Q: What does r2SCAN+rVV10 give for K5PaS5 (C2/m)?
A: The S 3p-band center vs. VBM (occupied states) is -1.00 eV.

Q: What does r2SCAN+rVV10 give for La2YScSe6 (P21/c)?
A: The Se 4p-band center vs. VBM (occupied states) is -2.07 eV.

Q: What does r2SCAN+rVV10 give for Ba2AlTiTe5 (Cmc21)?
A: The Te 5s-band center vs. VBM (occupied states) is -10.84 eV, the 5p orbital population per Te atom (occupied states) is 4.9 and the Te 5p-band center vs. VBM (occupied states) is -2.36 eV.

Q: What does r2SCAN+rVV10 give for K2InI3 (Immm)?
A: The I 5p-band center vs. VBM (occupied states) is -2.00 eV.

Task: estimate the r2SCAN+rVV10 result for NaBiZnTe3 (P21/m).
Answer: Te 5s-band center vs. VBM (occupied states) -10.45 eV, 5p orbital population per Te atom (occupied states) 4.7 and Te 5p-band center vs. VBM (occupied states) -1.86 eV

Q: What does r2SCAN+U+rVV10 give for TlMnSnBr5 (C2/c)?
A: The Sn 5s-band center vs. VBM (occupied states) is -5.03 eV, the 5p orbital population per Sn atom (occupied states) is 1.4, the 4p orbital population per Br atom (occupied states) is 5.5 and the Br 4p-band center vs. VBM (occupied states) is -2.46 eV.

Q: What does r2SCAN+rVV10 give for Rb2NaSbCl6 (P21/c)?
A: The Cl 3p-band center vs. VBM (occupied states) is -2.15 eV.

Task: estimate the r2SCAN+rVV10 result for BaTh2ZnP4 (Cmcm).
Answer: Zn 3d-band center vs. VBM (occupied states) -6.79 eV, 3p orbital population per P atom (occupied states) 4.1 and P 3p-band center vs. VBM (occupied states) -1.63 eV